Formula; Symmetry; System; experiment; Functional; Result
(11-20)-oriented Al3N2As surface; P3m1; 6.5 Å thick film; -; DFT (PBEsol); electron affinity 4.07 eV
(110)-oriented InAs surface; -; 8.8 Å thick film; bulk InAs (sphalerite, F-43m): band gap 0.36 eV (at Γ); HSE06+D3(BJ); computed band gap 1.40 eV
BaFe2PAs; I4mm; -; -; PET-OMat-S (machine-learned potential); lowest optical phonon at the zone centre (negative if imaginary) 89.07 cm⁻¹
TiMoGe2Si2; C2; -; -; DFT-LDA; computed band gap 0.00 eV